Computed values

rhombohedral AgInO2 (01-12) on top of cubic GaP (110)
functional: r2SCAN+rVV10 with HSE06 band edges
VBO (AgInO2 relative to GaP): -1.26 eV
CBO (AgInO2 relative to GaP): -1.86 eV

amorphous Al0.9Sr0.1O1.45 on 4H-SiC
functional: r2SCAN with hybrid band edges
remark: a learned potential made the glass
VBO (4H-SiC relative to Al0.9Sr0.1O1.45): 3.466 eV

orthorhombic YSi (001) grown on NaCl-type ErAs (100)
functional: r2SCAN+rVV10
ideal work of separation: 1.31 J/m^2
shortest interatomic distance across the interface: 2.83 Å
contact potential difference Φ(YSi) − Φ(ErAs): -0.79 eV

Fe(110) on N-ended MoN(11−20) (δ-MoN structure)
functional: r2SCAN+rVV10
ideal work of separation: 2.80 J/m^2
work of adhesion (capped at twice the metal surface energy): 2.80 J/m^2
Young–Dupré contact angle: 91 deg
vertical distance across the interface: 0.91 Å

a-Mg0.9Hf0.1O0.8N0.2/4H-SiC gate stack
functional: r2SCAN meta-GGA
remark: a learned potential made the glass
density of the insulating layer: 3.816 g/cm^3
optical permittivity of the dielectric: 3.491

hexagonal LiPd (10-10) grown on hexagonal YSi2 (10-11)
functional: r2SCAN+rVV10
ideal work of separation: 3.01 J/m^2
shortest interatomic distance across the interface: 2.34 Å
contact potential difference Φ(LiPd) − Φ(YSi2): 0.47 eV

AlGaN2 (000-1) covered by Zr5Si3
functional: r2SCAN with HSE06 band edges
remark: this method failed its lab check
n-type SBH: 1.73 eV
p-type SBH: 2.46 eV

P-3m1 PdTe2(0001) on P-3m1 HfS2(0001)
functional: r2SCAN+rVV10
remark: this method failed a lab check: work of separation
ideal work of separation: 0.28 J/m^2

B in place of Si at the interface of GaP on Si(001), 1.69×10¹⁴ per cm²
functional: r2SCAN meta-GGA
energy change on moving the impurity from the main interface site to a substitutional site in the silicon interior: 0.24 eV
energy at the substitutional site in the seventh Si atomic layer relative to the main interface site: 0.21 eV
energy at the substitutional site in the third Si atomic layer relative to the main interface site: 0.16 eV
energy difference ΔE (substitutional site in the 2nd Si atomic plane minus main interfacial site): 0.00 eV
energy change on moving the impurity from the main interface site to a substitutional site in the first silicon atomic layer: 0.20 eV

monoclinic V2O5 (001) on top of cubic InSb (110)
functional: r2SCAN+rVV10 with HSE06 band edges
VBO (V2O5 relative to InSb): -2.58 eV
CBO (V2O5 relative to InSb): 0.17 eV

sodium interstitial defect at the interface formed by GaAs on the (110) face of germanium, at a coverage of 1.46 × 10¹⁴ atoms cm⁻²
functional: HSE06 hybrid DFT
E(impurity at interface) − E(impurity in bulk Ge): -0.12 eV
bulk-to-interface segregation energy ΔE_seg (GaAs bulk reference): -0.15 eV
impurity energy in bulk GaAs relative to bulk germanium: 0.03 eV

α-W (111)/trigonal La2O3 (0001)
functional: r2SCAN+rVV10 with HSE06 band edges
remark: this method failed a lab check: a barrier's change between two metals on one substrate
n-type SBH: 1.73 eV
p-type SBH: 3.54 eV

junction between Al0.3125Ga0.6875N and GaN, strained to Al0.4375Ga0.5625N (0001)
functional: HSE06 + SOC
remark: this method failed a lab check: barrier for holes
VBO (Al0.3125Ga0.6875N relative to GaN): -0.273 eV

CuPd (110)/In2O3 (01−12) (corundum type)
functional: r2SCAN+rVV10
remark: this method failed a lab check: a work of adhesion's change between two substrates
ideal work of separation: 1.75 J/m^2
work of adhesion (capped at twice the metal surface energy): 1.75 J/m^2
Young–Dupré contact angle: 96 deg

hexagonal Nb3S4 (10-10)/tetragonal AgGaS2 (101)
functional: r2SCAN+rVV10 with HSE06 band edges
remark: this method failed a lab check: a barrier's change between two metals on one substrate
n-type SBH: 1.29 eV
p-type SBH: 0.98 eV

TaN (110)/1L-HfS2 junction
functional: r2SCAN+rVV10 with HSE06 band edges
remark: this method failed a lab check: a barrier's change between two contacts, against spectra
n-type SBH: 0.228 eV
p-type SBH: 1.826 eV